At the HSE06 on r²SCAN geometries level, a Ga atom (bonded to 5 O at 1.85 to 2.12 Å) in InGaZnO4 (amorphous) (sample 3, generated by quenching, no defect introduced) (remark: such values missed their lab check; a learned potential made the glass) shows a gallium-71 quadrupolar coupling C_Q of 17.3 MHz.
At the LAK on r²SCAN geometries level, a Ga atom (bonded to 4 O at 1.83 to 1.89 Å) in Ga2O3 (amorphous) (sample 1, generated by quenching, no defect introduced) (remark: such values missed their lab check; a learned potential made the glass) shows a gallium-71 quadrupolar coupling C_Q of -7.9 MHz.
At the LAK on r²SCAN geometries level, a Ga atom (bonded to 4 O; 3.34 Å from the defect) at interstitial H (charge -1; as a hydroxyl; nearest metals In at 2.6 Å, In at 2.7 Å, Ga at 2.8 Å, In at 2.8 Å and In at 3.0 Å) in amorphous In-Ga oxide (In:Ga = 1:1) (remark: such values missed their lab check; a learned potential made the glass; the structure isn't a minimum in HSE06; metals trap two of the electrons, and in HSE06 such forms are almost never as stable as charge +1; includes a lasting rearrangement of the glass; the sign means little, as η is near 1) shows a gallium-71 quadrupolar coupling C_Q of -15.5 MHz.
At the HSE06 on r²SCAN geometries level, a Ga atom (bonded to 4 O; 3.45 Å from the defect) at an O vacancy holding two H (charge +2; as one H on metal and a hydroxyl; the missing O was bonded to 2 In and 2 Zn; nearest metals Zn at 1.8 Å, In at 2.1 Å, In at 2.4 Å, Zn at 3.0 Å and Ga at 3.4 Å) in amorphous oxide with a metal composition of In:Ga:Zn = 1:1:2 (remark: such values missed their lab check; a learned potential made the glass) shows a gallium-71 quadrupolar coupling C_Q of 16.3 MHz.
According to LAK on r²SCAN geometries, a Ga atom (bonded to 5 O; to 4 O without the defect; 3.05 Å from the defect) at an O vacancy holding one H (charge +1; as H on metal; the missing O was bonded to 2 In, 1 Ga and 1 Zn; nearest metals In at 2.0 Å, In at 2.2 Å, Ga at 2.3 Å, Zn at 2.9 Å and Ga at 3.3 Å) in amorphous oxide with a metal composition of In:Ga:Zn = 3:1:2 (remark: such values missed their lab check; a learned potential made the glass) has a gallium-71 quadrupolar coupling C_Q of 23.1 MHz.
At the LAK on r²SCAN geometries level, a Ga atom (bonded to 4 O; 3.88 Å from the defect) at an O vacancy holding one H (charge +1; as H on metal; the missing O was bonded to 1 In and 2 Zn; nearest metals Zn at 1.9 Å, In at 2.1 Å, Zn at 2.4 Å, Zn at 3.0 Å and Zn at 3.0 Å) in amorphous oxide with a metal composition of In:Ga:Zn = 1:3:6 (remark: such values missed their lab check; a learned potential made the glass) shows a gallium-71 quadrupolar coupling C_Q of 26.5 MHz.
At the LAK on r²SCAN geometries level, a Ga atom (bonded to 5 O; 3.81 Å from the defect) at an O vacancy (charge +2; the missing O was bonded to 4 Ga; nearest metals Ga at 2.1 Å, Ga at 2.1 Å, Ga at 2.1 Å, Ga at 2.2 Å and Ga at 3.3 Å) in amorphous In-Ga-O with In:Ga = 1:2 (remark: such values missed their lab check; a learned potential made the glass) shows a gallium-71 quadrupolar coupling C_Q of 11.0 MHz.
At the LAK on r²SCAN geometries level, a Ga atom (neighbours O at 1.89, 1.97, 1.99, 2.06 and 2.07 Å; H at 1.78 Å; nearest metal In at 3.10 Å; 1.78 Å from the defect) at interstitial H (charge -1; as H on metal; nearest metals Ga at 1.8 Å, In at 2.0 Å, In at 2.7 Å, In at 3.0 Å and Ga at 3.0 Å) in amorphous oxide with a metal composition of In:Ga:Zn = 2:2:1 (remark: such values missed their lab check; a learned potential made the glass; usually not the lowest form at this charge) shows a gallium-71 quadrupolar coupling C_Q of 14.9 MHz and a quadrupolar asymmetry parameter η_Q of 0.66.
According to LAK on r²SCAN geometries, a Ga atom (bonded to 4 O; 3.26 Å from the defect) at interstitial H (charge +1; as a hydroxyl; nearest metals In at 2.4 Å, In at 2.6 Å, In at 2.7 Å, Zn at 2.7 Å and In at 3.1 Å) in amorphous oxide with a metal composition of In:Ga:Zn = 4:1:1 (remark: such values missed their lab check; a learned potential made the glass) has a gallium-71 quadrupolar coupling C_Q of 29.0 MHz.
According to r2SCAN, a Ga atom (bonded to 4 O; 3.88 Å from the defect) at interstitial H (charge -1; as H on metal; nearest metals Zn at 1.6 Å, Zn at 1.7 Å, Zn at 2.9 Å, Ga at 3.2 Å and In at 3.5 Å) in amorphous oxide with a metal composition of In:Ga:Zn = 1:1:4 (remark: such values missed their lab check; a learned potential made the glass; usually not the lowest form at this charge; includes a lasting rearrangement of the glass) has a gallium-71 quadrupolar coupling C_Q of -14.8 MHz and a quadrupolar asymmetry parameter η_Q of 0.46.
At the HSE06 on r²SCAN geometries level, a Ga atom (with a share of the trapped electrons; neighbours O at 1.83, 1.90 and 1.99 Å; nearest metal In at 2.57 Å; 2.92 Å from the defect) at interstitial H (charge -1; as a hydroxyl; nearest metals Zn at 2.4 Å, Zn at 2.5 Å, Zn at 2.8 Å, In at 2.9 Å and Ga at 2.9 Å) in amorphous oxide with a metal composition of In:Ga:Zn = 1:3:2 (remark: such values missed their lab check; a learned potential made the glass; metals trap two of the electrons, and in HSE06 such forms are almost never as stable as charge +1; the sign means little, as η is near 1) shows a gallium-71 quadrupolar coupling C_Q of -23.9 MHz and a quadrupolar asymmetry parameter η_Q of 0.99.
At the r²SCAN with semicore states level, a Ga atom (bonded to 4 O at 1.85 to 1.89 Å) (the lower in coupling of 2 such) in amorphous In-Ga-O with In:Ga = 1:5 (sample 2, generated by quenching, no defect introduced) (remark: such values missed their lab check; a learned potential made the glass) shows a gallium-71 quadrupolar coupling C_Q of 12.9 MHz.
According to HSE06 on r²SCAN geometries, a Ga atom (bonded to 5 O; to 4 O without the defect; 3.23 Å from the defect) at an O vacancy holding one H (charge -1; as H on metal; the missing O was bonded to 3 In and 1 Zn; nearest metals In at 2.2 Å, In at 2.2 Å, Zn at 2.3 Å, In at 2.3 Å and Ga at 3.2 Å) in amorphous oxide with a metal composition of In:Ga:Zn = 4:2:3 (remark: such values missed their lab check; a learned potential made the glass; it may ionize in a larger cell; metals trap two of the electrons, and in HSE06 such forms are almost never as stable as charge +1) has a gallium-71 quadrupolar coupling C_Q of 18.0 MHz.
According to LAK on r²SCAN geometries, a Ga atom (bonded to 4 O; 2.89 Å from the defect) at interstitial H (charge -1; as H on metal; nearest metals Ga at 1.6 Å, Zn at 1.8 Å, Ga at 2.9 Å, Ga at 3.2 Å and Zn at 3.2 Å) in amorphous Ga-Zn oxide (Ga:Zn = 2:1) (remark: such values missed their lab check; a learned potential made the glass; usually not the lowest form at this charge; includes a lasting rearrangement of the glass) has a gallium-71 quadrupolar coupling C_Q of -26.9 MHz.
At the LAK on r²SCAN geometries level, a Ga atom (with a share of the trapped electrons; neighbours O at 2.01, 2.04, 2.05 and 2.13 Å; nearest metal Zn at 2.69 Å; 1.56 Å from the defect) at an O vacancy (charge 0; the missing O was bonded to 2 Ga and 1 Zn; nearest metals Zn at 1.5 Å, Ga at 1.6 Å, Ga at 2.3 Å, Ga at 2.5 Å and Ga at 3.4 Å) in amorphous oxide with a metal composition of In:Ga:Zn = 2:1:1 (remark: such values missed their lab check; a learned potential made the glass) shows a gallium-71 quadrupolar coupling C_Q of -13.8 MHz and a quadrupolar asymmetry parameter η_Q of 0.46.
According to HSE06 on r²SCAN geometries, a Ga atom (bonded to 4 O; 3.22 Å from the defect) at interstitial H (charge -1; as H on metal; nearest metals In at 1.7 Å, Zn at 2.8 Å, In at 3.1 Å, Ga at 3.2 Å and Ga at 3.2 Å) in amorphous oxide with a metal composition of In:Ga:Zn = 3:2:1 (remark: such values missed their lab check; a learned potential made the glass; usually not the lowest form at this charge) has a gallium-71 quadrupolar coupling C_Q of -19.9 MHz.
According to LAK on r²SCAN geometries, a Ga atom (bonded to 4 O; 3.33 Å from the defect) at an O vacancy (charge +2; the missing O was bonded to 3 Ga and 1 Zn; nearest metals Ga at 2.1 Å, Ga at 2.3 Å, Ga at 2.8 Å, Zn at 2.9 Å and Ga at 3.1 Å) in amorphous Ga-Zn oxide (Ga:Zn = 5:1) (remark: such values missed their lab check; a learned potential made the glass; includes a lasting rearrangement of the glass) has a gallium-71 quadrupolar coupling C_Q of -13.0 MHz.
At the LAK on r²SCAN geometries level, a Ga atom (bonded to 4 O; 3.74 Å from the defect) at an O vacancy holding two H (charge 0; as two H on metals; the missing O was bonded to 1 In and 2 Ga; nearest metals Ga at 1.8 Å, In at 2.1 Å, Ga at 2.5 Å, Zn at 3.3 Å and Ga at 3.4 Å) in amorphous oxide with a metal composition of In:Ga:Zn = 2:3:1 (remark: such values missed their lab check; a learned potential made the glass) shows a gallium-71 quadrupolar coupling C_Q of 28.8 MHz.
At the HSE06 on r²SCAN geometries level, a Ga atom (bonded to 4 O; 3.95 Å from the defect) at an O vacancy holding one H (charge +1; as H on metal; the missing O was bonded to 2 Ga and 2 Zn; nearest metals Ga at 1.8 Å, Zn at 2.0 Å, Ga at 2.5 Å, Zn at 2.7 Å and Zn at 2.9 Å) in amorphous Ga-Zn-O with Ga:Zn = 1:1 (remark: such values missed their lab check; a learned potential made the glass) shows a gallium-71 quadrupolar coupling C_Q of 20.1 MHz.
At the r²SCAN with semicore states level, a Ga atom (bonded to 4 O at 1.83 to 1.90 Å) in amorphous oxide with a metal composition of In:Ga:Zn = 3:1:1 (sample 4, generated by quenching, no defect introduced) (remark: such values missed their lab check; a learned potential made the glass; the sign means little, as η is near 1) shows a gallium-71 quadrupolar coupling C_Q of -14.3 MHz.
At the LAK on r²SCAN geometries level, a Ga atom (bonded to 4 O; 2.28 Å from the defect) at interstitial H (charge -1; as a hydroxyl; nearest metals Ga at 2.3 Å, In at 2.5 Å, Ga at 2.6 Å, In at 2.8 Å and Ga at 2.9 Å) in amorphous oxide with a metal composition of In:Ga:Zn = 1:2:1 (remark: such values missed their lab check; a learned potential made the glass; it may ionize in a larger cell; metals trap two of the electrons, and in HSE06 such forms are almost never as stable as charge +1; includes a lasting rearrangement of the glass) shows a gallium-71 quadrupolar coupling C_Q of -22.2 MHz.
According to LAK on r²SCAN geometries, a Ga atom (bonded to 4 O; to 5 O without the defect; 1.97 Å from the defect) at an O vacancy (charge +2; the missing O was bonded to 2 In, 1 Ga and 1 Zn; nearest metals Zn at 1.9 Å, Ga at 2.0 Å, In at 2.4 Å, In at 2.6 Å and Ga at 3.3 Å) in amorphous oxide with a metal composition of In:Ga:Zn = 2:1:2 (remark: such values missed their lab check; a learned potential made the glass) has a gallium-71 quadrupolar coupling C_Q of 19.7 MHz.
At the r2SCAN level, a Ga atom (with a share of the trapped electrons; neighbours O at 1.82, 1.96 and 1.97 Å; nearest metal Ga at 2.42 Å; 1.64 Å from the defect) at an O vacancy (charge 0; the missing O was bonded to 2 Ga and 2 Zn; nearest metals Ga at 1.6 Å, Ga at 1.7 Å, Zn at 2.6 Å, Zn at 2.8 Å and Zn at 3.3 Å) in amorphous Ga-Zn-O with Ga:Zn = 1:2 (remark: such values missed their lab check; a learned potential made the glass; includes a lasting rearrangement of the glass; the sign means little, as η is near 1) shows a gallium-71 quadrupolar coupling C_Q of -19.7 MHz and a quadrupolar asymmetry parameter η_Q of 0.95.